First-principles data

At the SCAN level, CS2 (space group Cmce) (at 1.5 GPa) (remark: doubtful: it includes the strain energy of another functional's geometry) shows a ΔH relative to P42/mnm of -19.95 meV per atom.

At the PBEsol level, Cu2NiSn (space group R3m) (at 7.5 GPa) shows an electronic DOS in a window of about ±0.2 eV centered on the Fermi energy of 0.395 states/eV per atom.

According to r2SCAN, chromium dinitride (space group P-6m2) has a single-crystal elastic constant C33 of 1231 GPa, a single-crystal elastic constant C44 of 251.0 GPa, a Poisson's ratio (Voigt–Reuss–Hill average) of 0.216, a polycrystalline longitudinal sound velocity of 10.99 km/s, a transverse wave speed c_T in a polycrystalline solid of 6.619 km/s and an elastic Debye temperature θ_D of 1096 K.

According to HSE06, Ir3Mn4PtRh4Si4 (space group P-43m) (remark: doubtful: it includes the strain energy of another functional's geometry) has a formation enthalpy of -0.78 eV per atom.

At the PBEsol level, AlN2Y (space group C2/m) shows an average volume per atom of 11.6 Å3/atom.

At the r2SCAN level, CCo2Sc (space group P6_222) (at p = 10 GPa) shows an electronic DOS in a window of about ±0.4 eV centered on the Fermi energy of 0.778 states/eV per atom.

According to HSE06, pyrochlore bismuth tin oxide (space group Fd-3m) (under biaxial strain of +2% in the (110) plane) has a computed lowest direct band-gap energy E_dir of 4.129 eV, a total energy per atom referenced to zero strain of 9.500 meV per atom and an average in-plane stress (tensile positive) of 5.698 GPa.

At the PBEsol+DMFT level, La2Ni3Sb4Zn (space group P-4m2) (-0.5% uniaxial deformation along [110]) shows a maximum long-time d-shell magnetic moment in the paramagnetic phase of 0.050 μB, a largest instantaneous d-shell moment m_inst of 0.932 μB and a quasiparticle mass enhancement of 1.130.